Computed values

Crystal, Symmetry, Method, Result
tantalum(IV) selenide, P-6m2, r2SCAN+rVV10, width of the clear window above the lowest plasmon 0.51 eV; width of the hyperbolic range of photon energy 0.17 eV; chroma C* 5; lightness L* 62; redness a* 1; yellowness b* -5
Er2NiIn2Sn4 intermetallic, Cmmm, r2SCAN+rVV10, shear modulus 44 GPa; Young's modulus 109 GPa